Calculated properties

## orthorhombic magnesium nickel cobalt antimonide (Mg2NiCoSb2) (space group #72)
HSE06 hybrid DFT results
theoretical VBM–CBM gap: 0.00 eV

## monoclinic AuAg3 intermetallic (space group #12)
SOGGA results
theoretical VBM–CBM gap: 0.00 eV

## (010) monoclinic B4NP2As surface (space group #8), 6.1 Å film
HSE06 hybrid DFT results
theoretical VBM–CBM gap: 1.95 eV

## tetragonal ScHfAu4 intermetallic (space group #123), (110) surface plane, 7.5 Å film
HSE06 hybrid DFT results
theoretical VBM–CBM gap: 0.00 eV

## Ca2CdAg (space group P4/mmm)
HISS results
theoretical VBM–CBM gap: 0.00 eV

## trigonal Pd7Cu4Ga intermetallic (space group #164), (10-10) surface plane, 11.0 Å film
HISS results
theoretical VBM–CBM gap: 0.00 eV

## hexagonal strontium zinc fluoride (Sr4Zn3F14) (space group #189)
GGA-PBEsol results
theoretical VBM–CBM gap: 4.74 eV

## (11-20) rhombohedral InGa3PAs3 surface (space group #160), 8.1 Å film
GGA-PBEsol results
theoretical VBM–CBM gap: 1.03 eV